First-principles data

Within r2SCAN, Gd5Sn3O [No. 140] is found to have a Vzz(O) of -0.09 ×10²¹ V/m², an EFG asymmetry parameter η at the O site of 0.00, a magnitude of the O quadrupole coupling constant of 0.056 MHz and a maximum oxygen nuclear quadrupole resonance (NQR) frequency of 0.017 MHz. Within r2SCAN, MgCoZn12 [No. 12] is found to have a resistivity × MFP, worst axis of 16.6 ×10⁻¹⁶ Ω m². Within r2SCAN, Sc8Fe2Zn [No. 44] is found to have a 3d orbital population per Sc atom (occupied states) of 1.9, a DOS-weighted average of E − EF over occupied Sc 3d states of -1.14 eV, a 3d orbital population per Fe atom (occupied states) of 6.8, a DOS-weighted average of E − EF over occupied Fe 3d states of -2.13 eV, a 3d orbital population per Zn atom (occupied states) of 9.9 and a DOS-weighted average of E − EF over occupied Zn 3d states of -7.18 eV. Y2MgIn [Fm-3m] was studied in r2SCAN, where its density of states at the Fermi level equals 0.65 per eV per atom.